Computed values

compound & case & theory & remark & result \\
\hline
Ge(110), with one H on each top Ge atom & etch step (*Ge)(*GeH)2Ge• + CH3Cl(g) → (*Ge)(*GeH)2GeCl + CH3(g) (the dangling bond taking Cl from CH3Cl), 1.36 nm² cell & HSE06-D3(BJ)//r2SCAN+rVV10 with a CCSD(T) cluster correction & not checked against measurements & adsorption energy before reaction (negative if bound) -0.23 eV; reaction energy (from the separated reactants to the separated products) -0.11 eV; reaction energy (from the separated reactants to the adsorbed products, before desorption) -0.26 eV; desorption energy of the gaseous product 0.14 eV \\
α-cristobalite SiO2(101) with 4.9 single silanols per nm² & reaction O-AlMeCl* + O3 → O-AlCl(CH2-OOOH)* (oxidant's insertion; following O-H* + AlMe2Cl → O-AlMeCl* + CH4; the grafted Al is bonded to one O and one OH of the surface), 1.63 nm² cell & HSE06-D3(BJ)//r2SCAN+rVV10 & not checked against measurements & adsorption energy before reaction (negative if bound) -0.30 eV; reaction energy (from the separated reactants to the product) -2.14 eV; reaction energy (from the separated reactants to the product, at the best site found) -2.31 eV \\
otherwise saturated H/Si(001)-(2×1) surface & reaction GeH3SiH3(g) → GeH2SiH3* + H* (dissociative adsorption) at the two atoms of one dimer (bare Si and bare Si), simulation cell of area 2.36 nm² & HSE06-D3(BJ)//r2SCAN+rVV10 with a ωB97M-V cluster correction & not checked against measurements & adsorption energy before reaction (negative if bound) -0.60 eV; reaction energy (from the separated reactants to the product) -2.80 eV \\
4H-SiC(000-1) fully terminated with H, one per surface C atom & etch step (*Si)3CH + OH(g) → (*Si)3C• + H2O(g) (OH• taking H), cell area 0.98 nm² & RPBE//r2SCAN+rVV10 & not checked against measurements; on the hexagonally stacked one of this polytype's two terraces; the gas has taken charge in one state, which semilocal DFT tends to put too low & adsorption energy before reaction (negative if bound) -0.48 eV \\
β-Si3N4(0001) with 6.0 NH2 and 6.0 NH per nm² & etch step (*N)2(*NH)SiCl + HF(g) → (*N)2(*NH)SiF + HCl(g) (HF replacing Cl), 1.50 nm² cell & RPBE//r2SCAN+rVV10 & not checked against measurements & adsorption energy before reaction (negative if bound) -0.47 eV \\